DFT results

the gas-phase reaction In(NHtBu)3 → In(NH2)(NHtBu)2 + Me2C=CH2 by transition-state theory on ωB97M(2)//PBE0-D3(BJ) (remark: not checked against measurements) → base-10 logarithm of the high-pressure limiting rate constant (in s⁻¹) at 200 °C -16.4, base-10 logarithm of the high-pressure limiting rate constant (in s⁻¹) at 300 °C -11.3, base-10 logarithm of the high-pressure limiting rate constant (in s⁻¹) at 400 °C -7.7
gas-phase reaction TeH(vinyl) → TeH2 + C2H2 by transition-state theory on ωB97M(2)//PBE0-D3(BJ) (remark: not checked against measurements) → base-10 logarithm of the high-pressure limiting rate constant (in s⁻¹) at 200 °C -14.1, base-10 logarithm of the high-pressure limiting rate constant (in s⁻¹) at 300 °C -9.0, base-10 logarithm of the high-pressure limiting rate constant (in s⁻¹) at 400 °C -5.5
the gas-phase reaction ZnH(NiPr2) → Zn + HNiPr2 by transition-state theory on PBE0-D3(BJ) (remark: not checked against measurements) → base-10 logarithm of the high-pressure limiting rate constant (in s⁻¹) at 200 °C -14.3, base-10 logarithm of the high-pressure limiting rate constant (in s⁻¹) at 300 °C -9.5, base-10 logarithm of the high-pressure limiting rate constant (in s⁻¹) at 400 °C -6.1
gas-phase reaction BMe2(OEt) → BMe2(OH) + C2H4 by transition-state theory on ωB97M-V//PBE0-D3(BJ) (remark: not checked against measurements) → base-10 logarithm of the high-pressure limiting rate constant (in s⁻¹) at 200 °C -16.2, base-10 logarithm of the high-pressure limiting rate constant (in s⁻¹) at 300 °C -11.0, base-10 logarithm of the high-pressure limiting rate constant (in s⁻¹) at 400 °C -7.3
gas-phase reaction SiH3(NHEt) → SiH3(NH2) + C2H4 by transition-state theory on PBE0-D3(BJ) (remark: not checked against measurements) → base-10 logarithm of the high-pressure limiting rate constant (in s⁻¹) at 200 °C -19.0, base-10 logarithm of the high-pressure limiting rate constant (in s⁻¹) at 300 °C -13.4, base-10 logarithm of the high-pressure limiting rate constant (in s⁻¹) at 400 °C -9.4
gas-phase reaction GeMe3(NiPr2) → GeMe3(NHiPr) + propene by transition-state theory on ωB97M(2)//PBE0-D3(BJ) (remark: not checked against measurements) → base-10 logarithm of the high-pressure limiting rate constant (in s⁻¹) at 200 °C -16.3, base-10 logarithm of the high-pressure limiting rate constant (in s⁻¹) at 300 °C -11.2, base-10 logarithm of the high-pressure limiting rate constant (in s⁻¹) at 400 °C -7.5
gas-phase reaction Si(NEtMe)4 → Si(NHMe)(NEtMe)3 + C2H4 by transition-state theory on r2SCAN-D4//PBE0-D3(BJ) (remark: not checked against measurements) → base-10 logarithm of the high-pressure limiting rate constant (in s⁻¹) at 200 °C -18.0, base-10 logarithm of the high-pressure limiting rate constant (in s⁻¹) at 300 °C -12.6, base-10 logarithm of the high-pressure limiting rate constant (in s⁻¹) at 400 °C -8.7
gas-phase reaction SbH2(OEt) → SbH + EtOH by transition-state theory on CCSD(T)//PBE0-D3(BJ) (remark: not checked against measurements; the products need a change of spin) → base-10 logarithm of the high-pressure limiting rate constant (in s⁻¹) at 200 °C -7.8, base-10 logarithm of the high-pressure limiting rate constant (in s⁻¹) at 300 °C -4.0, base-10 logarithm of the high-pressure limiting rate constant (in s⁻¹) at 400 °C -1.4
gas-phase reaction Nb(NEtMe)5 → NbH(NEtMe)4 + MeN=CHMe by transition-state theory on ωB97M-V//PBE0-D3(BJ) (remark: not checked against measurements) → base-10 logarithm of the high-pressure limiting rate constant (in s⁻¹) at 200 °C -2.2, base-10 logarithm of the high-pressure limiting rate constant (in s⁻¹) at 300 °C 0.5, base-10 logarithm of the high-pressure limiting rate constant (in s⁻¹) at 400 °C 2.4
gas-phase reaction Al(NHMe)3 → AlH(NHMe)2 + HN=CH2 by transition-state theory on ωB97M(2)//PBE0-D3(BJ) (remark: not checked against measurements) → base-10 logarithm of the high-pressure limiting rate constant (in s⁻¹) at 200 °C -8.6, base-10 logarithm of the high-pressure limiting rate constant (in s⁻¹) at 300 °C -4.8, base-10 logarithm of the high-pressure limiting rate constant (in s⁻¹) at 400 °C -2.2
gas-phase reaction PH2F → PH + HF by transition-state theory on PBE0-D3(BJ) (remark: not checked against measurements; the products need a change of spin) → base-10 logarithm of the high-pressure limiting rate constant (in s⁻¹) at 200 °C -20.0, base-10 logarithm of the high-pressure limiting rate constant (in s⁻¹) at 300 °C -14.0, base-10 logarithm of the high-pressure limiting rate constant (in s⁻¹) at 400 °C -9.8
gas-phase reaction TiCl3(NEtMe) → TiCl3(NHMe) + C2H4 by transition-state theory on r2SCAN-D4//PBE0-D3(BJ) (remark: not checked against measurements) → base-10 logarithm of the high-pressure limiting rate constant (in s⁻¹) at 200 °C -17.1, base-10 logarithm of the high-pressure limiting rate constant (in s⁻¹) at 300 °C -11.7, base-10 logarithm of the high-pressure limiting rate constant (in s⁻¹) at 400 °C -7.8
the gas-phase reaction InMe2(NEt2) → InHMe2 + EtN=CHMe by transition-state theory on CCSD(T)//PBE0-D3(BJ) (remark: not checked against measurements) → base-10 logarithm of the high-pressure limiting rate constant (in s⁻¹) at 200 °C -1.2, base-10 logarithm of the high-pressure limiting rate constant (in s⁻¹) at 300 °C 1.3, base-10 logarithm of the high-pressure limiting rate constant (in s⁻¹) at 400 °C 3.2
gas-phase reaction SnH3(NHtBu) → SnH3(NH2) + Me2C=CH2 by transition-state theory on CCSD(T)//PBE0-D3(BJ) (remark: not checked against measurements) → base-10 logarithm of the high-pressure limiting rate constant (in s⁻¹) at 200 °C -17.1, base-10 logarithm of the high-pressure limiting rate constant (in s⁻¹) at 300 °C -11.7, base-10 logarithm of the high-pressure limiting rate constant (in s⁻¹) at 400 °C -7.9
gas-phase reaction La(vinyl)3 → LaH(vinyl)2 + C2H2 by transition-state theory on ωB97M(2)//PBE0-D3(BJ) (remark: not checked against measurements; the saddle lies below the separated products) → base-10 logarithm of the high-pressure limiting rate constant (in s⁻¹) at 200 °C -4.3, base-10 logarithm of the high-pressure limiting rate constant (in s⁻¹) at 300 °C -0.8, base-10 logarithm of the high-pressure limiting rate constant (in s⁻¹) at 400 °C 1.4
gas-phase reaction GeMe3(OMe) → GeHMe3 + HCHO by transition-state theory on CCSD(T)//PBE0-D3(BJ) (remark: not checked against measurements) → base-10 logarithm of the high-pressure limiting rate constant (in s⁻¹) at 200 °C -17.7, base-10 logarithm of the high-pressure limiting rate constant (in s⁻¹) at 300 °C -12.4, base-10 logarithm of the high-pressure limiting rate constant (in s⁻¹) at 400 °C -8.6
gas-phase reaction S(NEt2)2 → SH(NEt2) + EtN=CHMe by transition-state theory on PBE0-D3(BJ) (remark: not checked against measurements) → base-10 logarithm of the high-pressure limiting rate constant (in s⁻¹) at 200 °C -9.3, base-10 logarithm of the high-pressure limiting rate constant (in s⁻¹) at 300 °C -5.3, base-10 logarithm of the high-pressure limiting rate constant (in s⁻¹) at 400 °C -2.5
the gas-phase reaction S(NEtMe)2 → S(NHMe)(NEtMe) + C2H4 by transition-state theory on ωB97M-V//PBE0-D3(BJ) (remark: not checked against measurements) → base-10 logarithm of the high-pressure limiting rate constant (in s⁻¹) at 200 °C -18.7, base-10 logarithm of the high-pressure limiting rate constant (in s⁻¹) at 300 °C -13.1, base-10 logarithm of the high-pressure limiting rate constant (in s⁻¹) at 400 °C -9.1
gas-phase reaction BH2Ph → BH + C6H6 by transition-state theory on ωB97M-V//PBE0-D3(BJ) (remark: not checked against measurements) → base-10 logarithm of the high-pressure limiting rate constant (in s⁻¹) at 200 °C -32.0, base-10 logarithm of the high-pressure limiting rate constant (in s⁻¹) at 300 °C -23.9, base-10 logarithm of the high-pressure limiting rate constant (in s⁻¹) at 400 °C -18.2
the gas-phase reaction TiCpH(OMe)2 → TiCp(OMe) + MeOH by transition-state theory on PBE0-D3(BJ) (remark: not checked against measurements; the saddle lies below the separated products; the products need a change of spin) → base-10 logarithm of the high-pressure limiting rate constant (in s⁻¹) at 200 °C -9.9, base-10 logarithm of the high-pressure limiting rate constant (in s⁻¹) at 300 °C -5.7, base-10 logarithm of the high-pressure limiting rate constant (in s⁻¹) at 400 °C -2.7
gas-phase reaction In(NMe2)3 → InH(NMe2)2 + MeN=CH2 by transition-state theory on CCSD(T)//PBE0-D3(BJ) (remark: not checked against measurements) → base-10 logarithm of the high-pressure limiting rate constant (in s⁻¹) at 200 °C -5.0, base-10 logarithm of the high-pressure limiting rate constant (in s⁻¹) at 300 °C -1.7, base-10 logarithm of the high-pressure limiting rate constant (in s⁻¹) at 400 °C 0.5
gas-phase reaction SiH2I2 → SiHI + HI by transition-state theory on r2SCAN-D4//ωB97M-V (remark: not checked against measurements; the saddle lies below the separated products) → base-10 logarithm of the high-pressure limiting rate constant (in s⁻¹) at 200 °C -11.7, base-10 logarithm of the high-pressure limiting rate constant (in s⁻¹) at 300 °C -6.6, base-10 logarithm of the high-pressure limiting rate constant (in s⁻¹) at 400 °C -3.2
the gas-phase reaction Cu(NEt2) → CuH + EtN=CHMe by transition-state theory on ωB97M-V//PBE0-D3(BJ) (remark: not checked against measurements) → base-10 logarithm of the high-pressure limiting rate constant (in s⁻¹) at 200 °C -1.7, base-10 logarithm of the high-pressure limiting rate constant (in s⁻¹) at 300 °C 0.9, base-10 logarithm of the high-pressure limiting rate constant (in s⁻¹) at 400 °C 2.8
the gas-phase reaction BiH2(NHtBu) → BiH2(NH2) + Me2C=CH2 by transition-state theory on r2SCAN-D4//PBE0-D3(BJ) (remark: not checked against measurements) → base-10 logarithm of the high-pressure limiting rate constant (in s⁻¹) at 200 °C -11.2, base-10 logarithm of the high-pressure limiting rate constant (in s⁻¹) at 300 °C -6.9, base-10 logarithm of the high-pressure limiting rate constant (in s⁻¹) at 400 °C -3.9